Relaxed structures from a DFT study of these cases:
- an O vacancy with 2 N in place of 2 O beside it near the interface of amorphous SiO2 on amorphous InGaZnO4
- an O vacancy near the interface of amorphous SiO2 on amorphous InGaZnO4

They can include metastable forms and reference structures, such as a clean host or a free molecule. Learned potentials proposed many of the starting structures, and made any amorphous part.

A periodic cell (Ga20In20N2O147Si35Zn20, charge +3, net moment 1 μB), relaxed in r2SCAN:
244
Lattice="11 0 0 0 11 0 0 0 26.3236" pbc="T T T"
Si 9.282 10.099 0.102
O 7.596 9.979 0.195
O 4.687 10.268 0.167
O 6.711 1.889 0.418
O 9.732 0.56 0.519
Zn 0.446 5.782 0.532
O 1.524 7.471 0.516
Zn 8.807 2.161 0.591
O 4.644 3.745 0.585
Ga 6.243 0.16 0.741
O 2.138 2.511 0.751
In 5.391 5.795 0.894
O 2.014 10.406 0.852
O 9.536 6.01 0.974
O 6.608 7.481 1.151
O 9.982 9.053 1.163
Ga 0.883 8.765 1.838
In 8.605 7.566 1.858
Zn 3.013 3.87 1.965
In 1.871 1.026 2.219
O 9.036 3.246 2.164
O 1.055 4.75 2.171
O 6.028 10.818 2.524
O 4.291 5.414 2.667
Zn 4.607 9.395 2.652
Ga 10.678 3.652 2.841
O 2.716 8.455 2.796
O 10.939 7.551 3.092
O 5.969 2.84 3.192
O 0.687 10.253 3.21
O 0.42 2.054 3.358
Zn 7.826 2.55 3.446
O 3.475 10.935 3.366
O 3.124 2.526 3.46
O 8.117 8.558 3.625
Zn 3.674 6.992 3.704
Ga 5.537 4.523 3.774
Zn 0.798 5.965 3.791
Zn 7.429 10.324 3.811
O 6.999 5.645 3.893
In 5.002 1.208 4.045
Ga 2.245 9.778 4.096
O 8.528 0.91 4.213
O 5.108 8.251 4.29
O 10.314 4.612 4.448
In 10.603 0.626 4.646
Zn 6.819 7.433 4.809
In 9.899 8.256 4.772
O 2.371 6.2 4.908
Ga 2.503 2.216 5.182
O 6.223 10.89 5.316
O 4.765 4.571 5.437
In 8.362 4.976 5.376
O 1.603 0.631 5.518
O 7.285 3.17 5.607
O 2.554 9.081 5.717
O 9.961 10.02 5.81
O 8.537 7.002 5.859
O 4.169 1.786 5.972
Zn 5.067 9.305 6.003
O 0.137 7.186 6.128
O 1.807 3.627 6.159
Zn 10.874 3.785 6.207
Ga 3.132 4.981 6.239
In 7.831 1.166 6.29
O 10.067 1.977 6.356
Ga 1.898 7.522 6.401
Ga 5.644 3.534 6.773
O 6.139 7.948 7.082
O 9.49 4.845 7.27
In 2.054 10.546 7.296
O 3.031 6.454 7.374
Ga 9.945 6.721 7.486
O 6.154 1.847 7.623
O 4.209 10.107 7.59
Ga 4.57 0.914 7.71
O 6.605 4.899 7.712
Zn 9.909 9.972 7.745
O 3.983 4.014 7.785
O 7.852 10.696 7.931
Ga 7.414 8.804 8.082
O 1.567 8.713 8.226
Zn 10.63 1.814 8.304
O 8.732 2.288 8.268
Zn 5.366 6.418 8.266
O 9.178 8.23 8.296
O 0.325 0.055 8.445
O 2.873 1.318 8.496
Ga 2.623 3.152 8.621
Ga 8.033 4.043 8.562
O 0.338 6.24 8.765
O 0.782 3.325 8.881
Ga 7.021 1.04 9.276
In 2.209 7.035 9.332
Ga 10.832 4.737 9.649
O 5.192 0.48 9.686
N 4.258 7.182 9.75
O 6.838 8.828 9.839
In 4.736 9.334 9.818
O 7.004 2.95 9.861
O 9.002 4.931 9.89
Zn 0.977 9.63 9.968
O 3.443 3.259 10.405
Zn 5.373 3.766 10.579
O 6.271 5.6 10.708
O 7.865 0.486 10.831
In 3.342 1.096 10.814
O 2.891 10.083 10.775
O 10.406 10.257 10.85
O 1.413 8.01 11.119
In 8.447 9.439 11.076
O 9.882 2.494 11.318
O 0.568 4.961 11.335
Ga 8.027 5.699 11.302
Ga 4.947 6.708 11.454
Ga 10.671 0.88 11.725
Zn 1.999 3.679 11.668
O 8.935 7.246 11.738
O 1.403 1.675 11.799
In 7.873 2.378 11.806
O 4.888 8.514 12.093
O 5.763 2.483 12.179
In 0.264 6.88 12.409
Zn 10.351 3.894 12.618
O 7.91 4.4 12.624
In 2.773 8.959 12.75
O 3.658 1.111 12.948
N 4.61 5.566 13.002
O 7.722 9.433 13.072
O 9.995 0.098 13.327
Si 5.16 1.522 13.423
O 2.24 6.868 13.41
O 5.998 0.134 13.531
O 2.458 4.118 13.473
O 10.534 8.439 13.641
Ga 5.832 9.186 13.592
O 10.291 5.54 13.677
Zn 8.627 7.817 13.682
O 1.43 10.328 13.741
In 6.162 4.189 13.934
Si 3.084 5.556 13.921
Zn 7.956 0.143 13.993
In 1.864 1.707 13.983
O 8.264 2.045 14.033
O 10.896 2.659 14.05
Si 10.884 9.948 14.099
O 6.572 7.597 14.363
O 4.107 9.232 14.506
O 5.245 2.504 14.665
Si 9.543 2.533 14.957
Si 9.814 5.458 15.226
O 8.682 6.657 15.397
O 9.152 4.015 15.497
O 3.448 5.64 15.486
O 6.461 5.216 15.614
O 10.375 10.051 15.646
Si 7.013 6.691 15.652
O 2.162 1.973 15.927
Si 4.086 9.681 16.093
O 9.822 1.556 16.201
O 0.076 5.706 16.161
O 5.431 10.578 16.222
O 7.93 10.823 16.38
O 2.769 10.501 16.506
Si 9.547 0.024 16.642
O 4.412 3.705 17.018
Si 3.616 5.091 17.019
O 6.677 7.41 17.042
Si 2.49 0.988 17.146
O 4.256 8.447 17.097
Si 6.535 0.183 17.224
O 6.323 1.775 17.386
O 2.12 4.93 17.633
Si 0.611 5.511 17.671
Si 4.978 2.523 17.944
Si 5.285 7.484 17.892
O 3.805 1.405 18.007
O 4.497 6.084 17.953
O 1.256 0.942 18.181
O 9.931 10.755 18.166
O 0.598 6.998 18.306
O 10.603 4.543 18.491
O 6.509 10.488 18.681
Si 10.921 0.718 19.045
O 10.066 2.071 19.27
O 5.762 8.057 19.332
O 5.362 3.112 19.405
O 2.625 8.092 19.627
Si 10.337 3.577 19.765
Si 1.173 7.381 19.756
Si 5.89 9.594 19.886
O 4.362 9.966 20.292
O 0.291 0.043 20.448
O 3.114 4.002 20.403
O 0.186 8.407 20.519
O 1.341 6.021 20.602
O 0.649 3.502 20.692
Si 4.694 3.864 20.658
O 9.109 4.125 20.697
O 5.239 5.379 20.868
Si 3.351 8.845 20.872
Si 1.777 4.556 21.095
O 6.735 9.77 21.244
Si 0.628 9.744 21.336
O 2.202 9.618 21.708
O 4.072 7.695 21.779
O 4.943 3.026 22.019
Si 5.014 6.418 22.085
Si 8.814 3.97 22.279
O 6.49 6.955 22.434
O 7.52 3.057 22.545
O 1.942 4.664 22.695
O 10.834 9.849 22.721
O 6.058 0.839 22.838
Si 6.742 10.376 22.766
O 8.911 8.052 22.865
Si 6.088 2.434 22.981
O 10.143 3.394 23.002
O 8.557 5.41 23.064
O 8.321 10.62 23.094
Si 7.864 6.894 23.23
O 4.376 5.576 23.353
Si 9.436 9.503 23.4
O 6.066 9.398 23.848
Si 2.931 5.039 23.898
O 5.752 2.862 24.519
Si 10.572 3.405 24.56
O 2.335 6.313 24.734
O 0.739 2.328 24.832
O 2.973 3.685 24.817
O 7.579 6.942 24.845
O 9.69 9.483 24.995
O 2.796 9.076 25.105
O 2.975 0.901 25.192
O 10.885 4.907 25.153
O 9.144 3.146 25.338
Si 2.244 2.361 25.449
In 8.691 5.258 25.586
In 6.162 8.446 25.618
Si 2.729 7.552 25.702
Si 3.1 10.449 25.944
Si 5.936 3.202 26.081
O 4.286 7.27 26.178
O 6.876 4.537 26.305

A periodic cell (Ga20In20N2O147Si35Zn20, charge +3, net moment 1 μB), relaxed in r2SCAN:
244
Lattice="11 0 0 0 11 0 0 0 26.3236" pbc="T T T"
Si 9.297 10.094 0.112
O 7.603 9.983 0.206
O 4.675 10.271 0.182
O 9.773 0.54 0.526
O 6.721 1.897 0.455
Zn 8.84 2.131 0.531
Zn 0.452 5.79 0.513
O 1.531 7.476 0.508
O 4.637 3.736 0.601
Ga 6.245 0.161 0.731
O 2.109 2.517 0.74
O 1.997 10.406 0.835
In 5.388 5.797 0.887
O 9.552 6.016 0.995
O 6.619 7.471 1.148
O 9.983 9.028 1.161
Ga 0.865 8.768 1.824
Zn 3.012 3.879 1.945
In 8.608 7.558 1.878
O 9.077 3.27 2.085
In 1.827 1.032 2.187
O 1.075 4.768 2.166
O 6.003 10.857 2.514
Zn 4.561 9.441 2.602
O 4.295 5.438 2.666
Ga 10.681 3.677 2.815
O 2.664 8.479 2.791
O 10.928 7.564 3.103
O 5.985 2.89 3.216
O 0.651 10.281 3.196
Zn 7.83 2.54 3.277
O 3.434 10.961 3.341
O 0.452 2.104 3.401
O 3.135 2.546 3.429
O 8.106 8.578 3.638
Zn 3.667 7.027 3.667
Ga 5.547 4.572 3.785
Zn 0.809 5.984 3.765
Zn 7.398 10.341 3.792
O 6.996 5.711 3.9
In 4.962 1.256 4.004
Ga 2.21 9.81 4.088
O 8.5 0.951 4.165
O 5.078 8.309 4.23
O 10.304 4.648 4.424
In 10.565 0.647 4.614
Zn 6.79 7.489 4.823
In 9.9 8.281 4.772
O 2.371 6.236 4.897
Ga 2.43 2.229 5.117
In 8.375 5.023 5.344
O 6.188 10.952 5.279
O 4.763 4.62 5.444
O 1.552 0.639 5.504
O 7.268 3.264 5.674
O 2.566 9.125 5.713
O 9.928 10.053 5.789
O 4.082 1.779 5.926
O 8.568 7.034 5.899
Zn 5.007 9.385 5.923
O 1.769 3.659 6.089
In 7.793 1.235 6.219
Zn 10.848 3.814 6.183
Ga 3.105 4.979 6.21
O 0.159 7.252 6.156
O 10.021 2.018 6.335
Ga 1.93 7.548 6.374
Ga 5.657 3.624 6.794
O 6.13 8.005 6.933
O 9.495 4.886 7.28
In 2.008 10.586 7.292
O 3.058 6.47 7.354
Ga 9.942 6.778 7.482
Ga 4.507 0.981 7.63
O 6.104 1.885 7.578
O 4.2 10.158 7.571
Zn 9.879 10.047 7.719
O 3.947 4.018 7.76
O 6.573 4.994 7.75
O 7.812 10.728 7.836
Ga 7.396 8.834 7.971
Zn 5.289 6.516 8.106
O 8.703 2.329 8.245
Zn 10.607 1.859 8.293
O 9.162 8.293 8.316
O 1.619 8.753 8.254
O 0.295 0.103 8.438
O 2.857 1.346 8.52
Ga 8.029 4.104 8.517
Ga 2.628 3.177 8.663
O 0.329 6.304 8.801
O 0.786 3.367 8.867
Ga 6.982 1.068 9.161
In 2.237 7.056 9.327
Ga 10.835 4.771 9.64
O 5.185 0.526 9.683
N 4.307 7.251 9.665
O 6.807 8.826 9.731
In 4.714 9.407 9.706
O 6.946 3.003 9.8
O 8.997 4.921 9.896
Zn 1.037 9.622 9.982
O 3.454 3.296 10.451
O 7.9 0.484 10.661
Zn 5.383 3.788 10.703
In 3.379 1.117 10.829
O 2.917 10.107 10.8
In 8.475 9.42 10.884
O 10.455 10.184 10.889
O 6.3 5.569 11.002
O 1.512 7.965 11.185
O 9.968 2.414 11.286
O 0.548 4.951 11.348
Ga 5.021 6.842 11.34
Ga 8.102 5.655 11.377
In 7.939 2.362 11.576
Ga 10.746 0.817 11.705
Zn 1.98 3.684 11.698
O 1.452 1.657 11.839
O 8.996 7.21 11.777
O 4.92 8.556 12.106
O 5.923 2.555 12.262
In 0.219 6.899 12.389
Zn 10.321 3.869 12.616
O 8.226 4.252 12.595
In 2.788 8.95 12.754
O 7.726 9.466 12.832
N 4.241 5.865 12.869
O 3.744 1.247 12.963
O 10.056 0.142 13.364
O 6.069 0.194 13.521
Si 5.248 1.598 13.454
O 2.421 4.081 13.537
O 2.127 6.864 13.573
Ga 5.854 9.308 13.56
O 10.368 5.536 13.72
Zn 8.645 7.975 13.679
O 10.552 8.471 13.678
Zn 8.047 0.126 13.809
O 1.472 10.342 13.763
In 1.918 1.715 14.001
O 8.317 2.024 14.147
O 10.948 2.706 14.112
Si 2.938 5.527 14.05
Si 10.93 9.973 14.134
In 6.943 3.746 14.328
O 4.115 9.312 14.476
O 6.282 5.581 14.733
O 6.773 8.162 14.723
O 5.394 2.496 14.76
Si 9.638 2.504 15.022
Si 9.807 5.471 15.217
O 8.644 6.619 15.362
O 9.045 4.014 15.451
Si 6.974 6.778 15.527
O 3.389 5.588 15.578
O 10.416 10.086 15.675
O 2.222 1.893 15.946
Si 4.151 9.676 16.085
O 0.027 5.609 16.212
O 5.447 10.639 16.229
O 9.897 1.581 16.297
O 7.975 10.851 16.434
O 2.827 10.42 16.613
Si 9.581 0.028 16.693
O 4.436 8.371 16.967
O 4.495 3.738 17.081
Si 3.544 5.03 17.11
O 6.605 6.87 17.078
Si 6.568 0.198 17.238
Si 2.533 0.932 17.188
O 6.369 1.797 17.422
O 2.045 4.761 17.668
Si 0.57 5.43 17.721
Si 5.276 7.352 17.896
O 3.839 1.403 18.036
Si 5.011 2.512 17.996
O 4.285 6.094 18.079
O 1.297 0.916 18.221
O 9.982 10.715 18.203
O 0.619 6.936 18.301
O 10.526 4.506 18.53
O 6.523 10.481 18.682
Si 10.964 0.682 19.086
O 10.084 2.021 19.304
O 5.824 8.021 19.265
O 5.389 3.073 19.463
O 2.628 8.078 19.599
Si 1.187 7.354 19.747
Si 10.317 3.529 19.807
Si 5.912 9.55 19.862
O 4.378 9.91 20.25
O 3.127 3.98 20.42
O 0.328 0.016 20.491
O 0.201 8.382 20.508
O 1.361 5.999 20.595
O 0.653 3.489 20.698
Si 4.702 3.83 20.705
O 9.075 4.062 20.714
O 5.273 5.337 20.896
Si 3.366 8.806 20.853
Si 1.786 4.536 21.105
O 6.736 9.718 21.232
Si 0.652 9.7 21.356
O 4.089 7.651 21.744
O 2.229 9.568 21.712
O 4.923 2.993 22.066
Si 5.033 6.389 22.099
Si 8.799 3.939 22.302
O 6.496 6.945 22.453
O 7.505 3.032 22.582
O 1.946 4.658 22.7
O 10.864 9.79 22.742
O 6.069 0.801 22.819
Si 6.762 10.341 22.75
O 8.923 8.024 22.866
Si 6.081 2.392 23.011
O 10.154 3.387 22.988
O 8.553 5.389 23.055
O 8.345 10.592 23.052
Si 7.876 6.869 23.241
O 4.382 5.558 23.364
Si 9.448 9.474 23.403
Si 2.929 5.036 23.907
O 6.093 9.38 23.85
O 5.734 2.793 24.551
Si 10.564 3.411 24.554
O 2.343 6.322 24.725
O 0.728 2.323 24.818
O 2.967 3.685 24.824
O 7.598 6.921 24.855
O 9.675 9.468 24.998
O 2.801 9.08 25.093
O 2.971 0.904 25.187
O 10.893 4.901 25.157
O 9.116 3.149 25.289
Si 2.227 2.36 25.44
In 8.702 5.24 25.628
In 6.196 8.434 25.621
Si 2.734 7.558 25.697
Si 3.093 10.452 25.938
Si 5.929 3.191 26.099
O 4.291 7.278 26.176
O 6.856 4.537 26.29

A periodic cell (Ga20In20N2O147Si35Zn20, charge +4), relaxed in r2SCAN:
244
Lattice="11 0 0 0 11 0 0 0 26.3236" pbc="T T T"
Si 9.312 10.123 0.099
O 7.63 9.982 0.211
O 4.723 10.253 0.156
O 6.726 1.885 0.416
O 9.755 0.577 0.549
Zn 0.488 5.771 0.496
O 1.565 7.463 0.535
Zn 8.803 2.166 0.612
O 4.672 3.747 0.593
O 2.167 2.504 0.728
Ga 6.265 0.154 0.754
O 2.058 10.398 0.842
In 5.433 5.785 0.912
O 9.578 5.987 0.942
O 6.657 7.464 1.145
O 10.042 9.056 1.119
In 8.675 7.574 1.793
Ga 0.919 8.77 1.848
Zn 3.007 3.867 1.951
O 1.049 4.732 2.15
In 1.876 1.023 2.193
O 9.008 3.235 2.191
O 6.026 10.791 2.531
Zn 4.571 9.399 2.642
O 4.271 5.408 2.661
Ga 10.666 3.642 2.833
O 2.709 8.472 2.835
O 10.933 7.554 3.1
O 5.952 2.803 3.196
O 0.702 10.267 3.174
O 0.42 2.046 3.325
O 3.482 10.937 3.367
O 3.113 2.532 3.457
Zn 7.818 2.577 3.516
O 8.145 8.593 3.531
Zn 3.638 6.979 3.698
Ga 5.496 4.483 3.764
O 6.995 5.557 3.794
Zn 0.779 5.943 3.75
Zn 7.443 10.329 3.815
In 5.021 1.17 4.062
Ga 2.226 9.834 4.147
O 8.516 0.902 4.221
O 5.098 8.228 4.284
O 10.301 4.613 4.436
Zn 6.815 7.394 4.532
In 10.615 0.606 4.619
In 9.859 8.2 4.794
O 2.346 6.147 4.901
Ga 2.511 2.189 5.178
O 6.257 10.857 5.331
In 8.336 5.002 5.391
O 1.665 0.556 5.466
O 4.773 4.576 5.451
O 7.304 3.165 5.582
O 8.359 7.039 5.733
O 2.465 9.021 5.731
O 10.002 9.978 5.781
O 4.19 1.793 5.964
Zn 5.164 9.237 6.028
O 1.808 3.574 6.201
Zn 10.853 3.748 6.164
O 0.068 7.103 6.177
In 7.911 1.19 6.336
O 10.117 1.925 6.256
Ga 3.132 4.944 6.262
Ga 1.847 7.434 6.34
Ga 5.636 3.507 6.774
O 9.475 4.828 7.264
O 6.053 7.945 7.275
In 2.033 10.495 7.298
O 2.954 6.42 7.388
O 4.198 10.091 7.542
O 6.163 1.83 7.603
Ga 10.033 6.622 7.64
Ga 4.58 0.897 7.7
Zn 9.892 9.915 7.708
O 3.969 3.99 7.804
O 6.613 4.832 7.755
O 7.872 10.624 7.94
Ga 7.436 8.747 8.143
Zn 10.528 1.775 8.212
O 9.194 8.149 8.282
O 1.515 8.691 8.286
O 0.288 0.036 8.418
O 8.64 2.174 8.355
Zn 5.42 6.353 8.355
O 2.86 1.284 8.455
Ga 2.565 3.115 8.575
Ga 8.012 3.931 8.623
O 0.731 3.239 8.896
O 0.37 6.144 8.894
Ga 7.099 1.059 9.25
In 2.233 7.021 9.346
O 5.199 0.467 9.647
In 4.743 9.336 9.71
Ga 10.848 4.621 9.757
N 4.271 7.17 9.803
O 6.911 2.94 9.943
O 9.008 4.883 9.909
O 6.839 8.78 9.902
Zn 0.872 9.581 9.944
O 3.39 3.21 10.383
Zn 5.282 3.755 10.554
In 3.306 1.08 10.747
O 6.239 5.559 10.731
O 2.84 10.084 10.701
O 7.787 0.43 10.894
O 10.344 10.241 10.86
O 1.399 7.997 11.137
In 8.379 9.412 11.181
O 9.825 2.462 11.32
Ga 8.005 5.654 11.297
O 0.591 4.873 11.45
Ga 5.087 6.83 11.486
Ga 10.626 0.869 11.72
O 8.787 7.265 11.721
O 1.376 1.652 11.847
In 7.817 2.327 11.824
Zn 2.092 3.67 11.804
O 4.899 8.671 12.023
O 5.715 2.585 12.28
In 0.509 6.787 12.532
Zn 10.23 3.89 12.63
O 7.988 4.368 12.648
In 2.786 9.071 12.642
O 3.639 1.028 12.914
O 3.088 4.455 13.207
O 9.922 0.027 13.327
O 6.044 0.197 13.444
Si 5.099 1.519 13.432
N 5.151 6.067 13.377
O 2.475 7.042 13.413
O 7.619 9.267 13.37
Ga 5.748 9.322 13.533
Zn 8.749 7.722 13.626
O 10.595 8.383 13.63
O 10.307 5.577 13.712
O 1.386 10.315 13.755
In 1.79 1.475 13.992
O 10.89 2.651 14.024
In 6.223 4.029 13.98
Si 3.444 5.826 13.955
O 8.242 2.04 14.078
Si 10.839 9.904 14.105
Zn 7.927 0.112 14.153
O 5.979 7.069 14.175
O 4.123 9.307 14.492
O 5.154 2.423 14.731
Si 9.556 2.524 14.957
Si 9.724 5.481 15.223
O 8.443 6.593 15.207
O 9.169 4.007 15.509
O 3.503 5.794 15.552
Si 6.803 6.464 15.573
O 10.333 10.006 15.652
O 6.476 4.949 15.754
O 2.139 2.059 15.859
Si 4.072 9.762 16.081
O 9.88 1.538 16.185
O 10.857 5.908 16.241
O 5.45 10.605 16.226
O 2.753 10.613 16.404
O 7.932 10.887 16.389
Si 9.562 0.025 16.659
O 6.479 7.447 16.779
Si 2.472 1.082 17.094
O 4.313 3.776 17.062
Si 3.549 5.175 17.061
O 4.145 8.54 17.111
Si 6.529 0.264 17.23
O 6.297 1.854 17.351
O 2.016 5.038 17.566
Si 0.509 5.616 17.697
Si 5.207 7.558 17.831
Si 4.948 2.586 17.934
O 3.791 1.448 17.966
O 4.436 6.16 18.002
O 1.24 1.01 18.122
O 9.951 10.77 18.18
O 0.54 7.078 18.37
O 10.555 4.593 18.504
O 6.525 10.597 18.695
Si 10.943 0.76 19.038
O 5.844 8.128 19.202
O 10.069 2.101 19.265
O 5.352 3.141 19.399
O 2.622 8.108 19.656
Si 10.329 3.607 19.773
Si 1.158 7.427 19.809
Si 5.916 9.633 19.853
O 4.381 9.968 20.252
O 0.37 0.095 20.429
O 3.122 4.078 20.384
O 1.312 6.057 20.637
O 0.198 8.468 20.578
O 0.657 3.534 20.678
Si 4.698 3.901 20.657
O 9.103 4.14 20.711
O 5.279 5.402 20.872
Si 3.375 8.869 20.881
Si 1.778 4.591 21.1
O 6.744 9.761 21.225
Si 0.672 9.813 21.356
O 2.246 9.661 21.728
O 4.126 7.725 21.767
O 4.929 3.048 22.012
Si 5.053 6.439 22.091
Si 8.815 3.981 22.292
O 6.53 6.971 22.446
O 7.505 3.094 22.562
O 1.963 4.67 22.699
O 10.859 9.946 22.726
Si 6.755 10.39 22.741
O 6.06 0.849 22.783
O 8.957 8.086 22.856
Si 6.076 2.442 22.968
O 10.139 3.375 23.001
O 8.596 5.429 23.082
O 8.334 10.651 23.052
Si 7.912 6.926 23.233
O 4.397 5.597 23.349
Si 9.461 9.551 23.381
O 6.107 9.42 23.848
Si 2.961 5.037 23.898
O 5.74 2.827 24.517
Si 10.602 3.384 24.549
O 0.778 2.315 24.802
O 3.012 3.674 24.802
O 2.365 6.296 24.759
O 7.634 6.978 24.849
O 9.7 9.545 24.974
O 10.918 4.894 25.124
O 2.832 9.06 25.099
O 3.013 0.888 25.175
Si 2.28 2.349 25.427
O 9.191 3.136 25.361
In 8.712 5.251 25.555
In 6.189 8.45 25.621
Si 2.767 7.542 25.715
Si 3.136 10.438 25.93
Si 5.948 3.193 26.069
O 4.324 7.266 26.192
O 6.893 4.531 26.261

A periodic cell (Ga20In20N2O147Si35Zn20, charge +4), relaxed in r2SCAN:
244
Lattice="11 0 0 0 11 0 0 0 26.3236" pbc="T T T"
Si 9.283 10.1 0.096
O 7.598 9.992 0.182
O 4.692 10.268 0.181
O 9.74 0.559 0.523
O 6.731 1.904 0.462
Zn 0.465 5.804 0.515
O 1.542 7.489 0.519
Zn 8.818 2.158 0.629
O 4.654 3.757 0.599
Ga 6.253 0.17 0.739
O 2.159 2.529 0.732
O 2.014 10.412 0.828
In 5.411 5.805 0.888
O 9.554 6.014 0.981
O 6.642 7.476 1.148
O 9.98 9.052 1.155
Ga 0.896 8.794 1.838
In 8.622 7.563 1.891
Zn 3.025 3.896 1.953
In 1.866 1.047 2.177
O 9.037 3.273 2.179
O 1.071 4.776 2.157
O 6.031 10.85 2.521
Zn 4.576 9.451 2.602
O 4.304 5.457 2.663
Ga 10.688 3.689 2.834
O 2.689 8.511 2.816
O 10.928 7.571 3.088
O 5.976 2.913 3.191
O 0.681 10.287 3.18
O 0.436 2.087 3.32
O 3.477 10.982 3.326
O 3.135 2.56 3.433
Zn 7.825 2.604 3.473
O 8.12 8.594 3.649
Zn 3.676 7.045 3.667
Ga 5.557 4.596 3.783
Zn 0.809 5.989 3.767
Zn 7.417 10.354 3.819
O 7.011 5.729 3.915
In 5 1.267 4.016
Ga 2.231 9.877 4.12
O 8.514 0.936 4.191
O 5.103 8.309 4.232
O 10.32 4.665 4.432
In 10.608 0.665 4.614
In 9.925 8.28 4.78
O 2.381 6.24 4.881
Zn 6.808 7.503 4.856
Ga 2.493 2.241 5.143
O 6.216 10.96 5.287
O 1.653 0.608 5.445
O 4.776 4.643 5.444
In 8.388 5.046 5.384
O 7.308 3.251 5.574
O 2.595 9.116 5.714
O 10.049 10.037 5.791
O 4.15 1.831 5.947
O 8.562 7.06 5.891
Zn 5.015 9.403 5.922
O 1.79 3.662 6.087
O 10.102 1.986 6.243
Zn 10.859 3.796 6.186
Ga 3.114 4.993 6.215
O 0.16 7.204 6.157
In 7.905 1.281 6.288
Ga 1.927 7.546 6.343
Ga 5.638 3.611 6.778
O 6.142 8.006 6.915
O 9.503 4.884 7.297
O 3.046 6.487 7.346
In 2.029 10.602 7.288
Ga 9.974 6.761 7.526
O 6.142 1.925 7.563
O 4.212 10.187 7.552
Ga 4.551 1.005 7.697
O 6.594 4.973 7.719
Zn 9.91 10.027 7.72
O 3.937 4.042 7.767
O 7.865 10.717 7.829
Ga 7.421 8.844 7.946
Zn 5.306 6.513 8.114
Zn 10.508 1.863 8.227
O 1.574 8.775 8.244
O 8.618 2.285 8.327
O 9.176 8.28 8.303
O 0.302 0.14 8.426
O 2.851 1.377 8.497
Ga 2.581 3.203 8.634
Ga 8.003 4.059 8.579
O 0.737 3.373 8.809
O 0.326 6.316 8.866
Ga 7.061 1.174 9.162
In 2.245 7.097 9.314
O 5.196 0.585 9.637
N 4.315 7.294 9.646
Ga 10.821 4.746 9.655
O 6.809 8.831 9.697
In 4.745 9.451 9.689
O 6.88 3.08 9.888
O 8.972 4.945 9.926
Zn 0.999 9.651 9.95
O 3.429 3.327 10.438
O 7.846 0.507 10.714
O 2.906 10.135 10.706
In 3.276 1.171 10.805
Zn 5.338 3.802 10.761
O 10.391 10.158 10.836
In 8.413 9.44 10.888
O 6.171 5.591 11.216
O 1.507 8.018 11.222
O 9.95 2.409 11.29
O 0.592 4.973 11.346
Ga 8.018 5.643 11.413
Ga 4.853 6.866 11.401
In 7.927 2.39 11.625
Ga 10.7 0.782 11.688
Zn 2.378 4.309 11.722
O 1.404 1.47 11.837
O 8.947 7.2 11.774
O 4.876 8.617 12.089
O 5.908 2.573 12.334
In 0.099 6.932 12.265
N 3.595 5.881 12.547
Zn 10.425 3.84 12.591
O 8.239 4.266 12.634
In 2.803 9.144 12.677
O 7.691 9.441 12.843
O 3.739 1.165 12.926
O 10.012 0.075 13.345
O 2.432 6.666 13.344
Si 5.212 1.563 13.472
O 6.058 0.177 13.563
Ga 5.822 9.293 13.576
O 2.41 3.876 13.675
O 10.463 5.528 13.701
Zn 8.618 7.966 13.689
O 10.555 8.42 13.69
Zn 8.025 0.099 13.845
O 1.448 10.31 13.804
In 1.885 1.707 13.933
O 8.283 2.009 14.147
O 10.916 2.66 14.094
Si 3.059 5.276 14.104
Si 10.904 9.938 14.139
In 6.903 3.712 14.329
O 4.08 9.298 14.478
O 6.223 5.535 14.74
O 6.726 8.121 14.717
O 5.314 2.481 14.775
Si 9.612 2.491 15.011
Si 9.817 5.457 15.172
O 8.618 6.58 15.275
O 9.051 4.009 15.425
Si 6.945 6.731 15.505
O 3.453 5.567 15.6
O 10.383 10.057 15.675
O 2.228 1.802 15.899
Si 4.131 9.633 16.094
O 10.996 5.623 16.214
O 5.418 10.608 16.238
O 9.868 1.566 16.286
O 7.951 10.834 16.405
Si 9.556 0.015 16.686
O 2.807 10.349 16.659
O 4.451 8.315 16.946
O 4.471 3.705 17.114
O 6.623 6.826 17.07
Si 6.551 0.174 17.227
Si 2.517 0.88 17.174
Si 3.552 5.012 17.157
O 6.347 1.772 17.415
O 2.031 4.778 17.651
Si 0.548 5.439 17.719
Si 5.302 7.322 17.893
O 3.814 1.364 18.031
Si 4.99 2.469 18.012
O 4.304 6.071 18.111
O 1.263 0.918 18.188
O 9.947 10.72 18.203
O 0.604 6.942 18.3
O 10.525 4.506 18.542
O 6.538 10.465 18.674
Si 10.943 0.683 19.075
O 10.076 2.025 19.316
O 5.848 8.006 19.254
O 5.37 3.02 19.483
O 2.626 8.072 19.589
Si 1.182 7.354 19.743
Si 10.314 3.532 19.821
Si 5.924 9.534 19.849
O 4.389 9.896 20.231
O 3.12 3.976 20.416
O 0.341 0.015 20.47
O 0.201 8.382 20.511
O 1.359 5.998 20.59
O 0.643 3.492 20.724
Si 4.692 3.809 20.71
O 9.077 4.067 20.738
Si 3.372 8.798 20.838
O 5.278 5.312 20.893
Si 1.784 4.54 21.108
O 6.742 9.711 21.224
Si 0.663 9.703 21.344
O 4.103 7.644 21.723
O 2.24 9.566 21.701
O 4.902 2.988 22.084
Si 5.046 6.383 22.081
Si 8.793 3.934 22.321
O 6.517 6.935 22.423
O 7.49 3.041 22.598
O 1.956 4.675 22.704
O 10.87 9.808 22.729
Si 6.762 10.339 22.736
O 6.068 0.797 22.813
O 8.941 8.022 22.866
Si 6.069 2.386 23.015
O 10.128 3.357 23.028
O 8.345 10.59 23.044
O 8.562 5.383 23.096
Si 7.881 6.877 23.236
O 4.399 5.576 23.364
Si 9.458 9.479 23.389
O 6.1 9.369 23.834
Si 2.951 5.042 23.904
O 5.734 2.778 24.561
Si 10.586 3.395 24.576
O 2.356 6.31 24.75
O 0.764 2.328 24.824
O 3.003 3.685 24.811
O 7.593 6.941 24.848
O 9.688 9.493 24.986
O 10.898 4.909 25.148
O 2.818 9.078 25.091
O 3 0.903 25.181
Si 2.27 2.364 25.435
O 9.175 3.146 25.385
In 8.702 5.259 25.596
In 6.189 8.444 25.622
Si 2.748 7.56 25.705
Si 3.112 10.451 25.931
Si 5.942 3.194 26.1
O 4.305 7.286 26.187
O 6.875 4.538 26.279
